We ran PBEsol+SOC + Landauer transport on Al at the Σ9 (221)[1-10] symmetric tilt grain boundary in fcc Ir (replacing Ir, 4.51 solute atoms per nm²) (remark: the same calculation in r2SCAN missed its lab check on pure metals' clean boundaries; may not be converged) and found that its solute-induced increase in specific grain boundary resistance is 0.301 fΩ m², its AR is 0.973 fΩ m², its mean probability of electron backscattering at the interface is 64.6 % and its G/A (Landauer) is 0.6638 ×10¹⁵ S/m².